Computed values

Within LAK on r2SCAN geometries, an O atom (bonded to 2 In and 1 Ga; 3.06 Å from the defect) at an O vacancy holding two H (charge 0; as two H on metals; the missing O was bonded to 4 In; nearest metals In at 1.9 Å, In at 2.2 Å, In at 2.4 Å, In at 2.4 Å and Ga at 3.4 Å) in a-In–Ga–Zn–O with cation ratio In:Ga:Zn = 3:1:2 (remark: such values missed their lab check; a learned potential made the glass) is found to have a ¹⁷O quadrupole coupling constant (C_Q) of 3.61 MHz.
An O atom (bonded to 1 In, 1 Ga and 2 Zn; 3.40 Å from the defect) at an O vacancy (charge +2; the missing O was bonded to 1 Ga and 2 Zn; nearest metals Ga at 2.0 Å, Ga at 3.0 Å, Zn at 3.0 Å, Zn at 3.0 Å and Ga at 3.1 Å) in non-crystalline InGaZnO₄ formed by cooling at 270 kelvin per picosecond was studied in r2SCAN meta-GGA (remark: such values missed their lab check; a learned potential made the glass; includes a lasting rearrangement of the glass; the sign means little, as η is near 1), where its ¹⁷O quadrupole coupling constant (C_Q) equals 1.75 MHz and its quadrupolar asymmetry equals 0.91.
An O atom (bonded to 2 In and 2 Zn at 1.94 to 2.25 Å) in a-In–Ga–Zn–O with cation ratio In:Ga:Zn = 2:1:1 (undefected host, quenched structure no. 6) was studied in LAK on r2SCAN geometries (remark: such values missed their lab check; a learned potential made the glass), where its ¹⁷O quadrupole coupling constant (C_Q) equals 1.94 MHz.
An O atom (bonded to 4 In at 2.12 to 2.28 Å) in a-InGaO (In:Ga = 2:1) (undefected host, quenched structure no. 1) was studied in LAK on r2SCAN geometries (remark: such values missed their lab check; a learned potential made the glass), where its ¹⁷O quadrupole coupling constant (C_Q) equals 1.41 MHz.